We ran r²SCAN on the asymmetric 26.5° grain boundary (7 -12 4)/(-13 -6 2) (Σ19) in bcc Mo and found that its excess volume per unit interface area is 0.14 Å and its min. Mo-Mo interatomic distance, d_min is 2.43 Å.
We ran r²SCAN on the superlattice extrinsic stacking fault on (1 1 1) with displacement vector 1/3[-1 -1 2] on each of two planes in L12 Al3Sc and found that its excess volume per unit interface area is -0.09 Å, its min. Al-Al interatomic distance, d_min is 2.75 Å, its closest Al-Sc approach is 2.86 Å and its min. Sc-Sc interatomic distance, d_min is 4.07 Å.
We ran r²SCAN on the superlattice intrinsic stacking fault on (1 1 1) with displacement vector 1/3[-1 -1 2] in L12 Al3Lu and found that its excess volume per unit interface area is -0.14 Å, its min. Al-Al interatomic distance, d_min is 2.71 Å, its closest Al-Lu approach is 2.93 Å and its min. Lu-Lu interatomic distance, d_min is 4.08 Å.
When the asymmetric 101° grain boundary (-1 -2 0)/(0 2 1) in C49 ZrSi2 is calculated with r²SCAN, the excess volume per unit interface area is 0.29 Å, the min. Si-Si interatomic distance, d_min is 2.28 Å, the closest Si-Zr approach is 2.59 Å and the min. Zr-Zr interatomic distance, d_min is 3.30 Å.
When the asymmetric 48.9° grain boundary (1 -4 0)/(-10 -2 7) (Σ51) in L12 Al3Li is calculated with r²SCAN, the excess volume per unit interface area is 0.46 Å, the min. Li-Li interatomic distance, d_min is 2.78 Å, the closest Li-Al approach is 2.67 Å and the min. Al-Al interatomic distance, d_min is 2.57 Å.
When the 59°-misoriented asymmetric (-9 3 4)/(7 -1 -16) grain boundary in C11b-phase MoSi2 is calculated with r²SCAN, the excess volume per unit interface area is 0.32 Å, the min. Si-Si interatomic distance, d_min is 2.30 Å, the closest Si-Mo approach is 2.39 Å and the min. Mo-Mo interatomic distance, d_min is 2.88 Å.
We ran r²SCAN on the 49.1° [111] asymmetric tilt grain boundary (0 1 -1)/(-4 5 -1) in fcc Ir and found that its excess volume per unit interface area is 0.34 Å and its min. Ir-Ir interatomic distance, d_min is 2.49 Å.
We ran r²SCAN on the asymmetric 48.2° grain boundary (5 -7 1)/(-1 -1 1) (Σ15) in fluorite NiSi2 and found that its excess volume per unit interface area is 0.40 Å, its min. Si-Si interatomic distance, d_min is 2.32 Å, its closest Si-Ni approach is 2.25 Å and its min. Ni-Ni interatomic distance, d_min is 2.66 Å.
We ran r²SCAN on the CsCl-type RuAl (0 0 1)/(-7 7 2) asymmetric tilt GB (θ = 78.6° about [110]) and found that its excess volume per unit interface area is 0.39 Å, its min. Al-Al interatomic distance, d_min is 2.58 Å, its closest Al-Ru approach is 2.36 Å and its min. Ru-Ru interatomic distance, d_min is 2.47 Å.
We ran r²SCAN on the ~[0.7 -0.7 0.5] fault (initially a 1/2[1 -1 1](1 1 0) APB) in NiAl (CsCl structure) (remark: it slid to another displacement vector as it relaxed) and found that its excess volume per unit interface area is 0.09 Å, its min. Al-Al interatomic distance, d_min is 2.73 Å, its closest Al-Ni approach is 2.45 Å and its min. Ni-Ni interatomic distance, d_min is 2.67 Å.
We ran r²SCAN on the antiphase boundary on (0 0 1) with displacement vector 1/2[1 0 0] in fluorite CoSi2 and found that its excess volume per unit interface area is 0.02 Å, its min. Si-Si interatomic distance, d_min is 2.64 Å, its closest Si-Co approach is 2.28 Å and its min. Co-Co interatomic distance, d_min is 2.58 Å.
When the asymmetric (3 -2 5)/(-4 -1 5) GB (θ = 66°) in NiSi with the MnP structure is calculated with r²SCAN (remark: a lower structure may exist; may depend on the cell's size), the excess volume per unit interface area is 0.16 Å, the min. Si-Si interatomic distance, d_min is 2.38 Å, the closest Si-Ni approach is 2.20 Å and the min. Ni-Ni interatomic distance, d_min is 2.50 Å.
We ran r²SCAN on the asymmetric 35.4° grain boundary (1 -4 1)/(-11 -4 5) (Σ27) in CsCl-type OsAl and found that its excess volume per unit interface area is 0.47 Å, its min. Al-Al interatomic distance, d_min is 2.52 Å, its closest Al-Os approach is 2.39 Å and its min. Os-Os interatomic distance, d_min is 2.42 Å.
When the 60°-misoriented asymmetric (-9 3 4)/(-5 -1 20) grain boundary in C11b-phase WSi2 is calculated with r²SCAN, the excess volume per unit interface area is 0.31 Å, the min. Si-Si interatomic distance, d_min is 2.25 Å, the closest Si-W approach is 2.44 Å and the min. W-W interatomic distance, d_min is 2.59 Å.
We ran r²SCAN on the asymmetric 43.2° grain boundary (5 -8 4)/(-10 -2 1) (Σ35) in fluorite AuAl2 and found that its excess volume per unit interface area is 0.11 Å, its min. Al-Al interatomic distance, d_min is 2.59 Å, its closest Al-Au approach is 2.51 Å and its min. Au-Au interatomic distance, d_min is 2.82 Å.